Simulation summary

Task: estimate the HISS result for an O dangling bond (backed by one Si) with added CH3 near the interface of SiO2 on the polar faces of 4H-SiC (3.3 Å into the amorphous SiO2 from interface 1, the Si face, (0001), of 4H-SiC against SiO2) (remark: one site in one model; shallow levels aren't counted; a lower structure may be missing).
Answer: most stable defect charge state at the valence-band edge of 4H-SiC 2 e and lowest-formation-energy charge state at the 4H-SiC conduction band minimum 0.00 e